An iron–aluminum defect pair (Fe_{Ga}–Al_{Ga}) in monoclinic gallium oxide (charge 0, spin 5/2, on the Ga site with 6 O at a mean 2.00 Å and the Ga site with 6 O at a mean 2.00 Å, about C1 symmetry, nucleus: O with 1 Ga at 1.84 Å, 1 Al at 1.89 Å and 1 Fe at 1.96 Å, 1.96 Å from the atom with the most spin) was studied in hybrid DFT (HSE06), where its net p spin on the atom (in its PAW sphere) equals 0.111 electrons.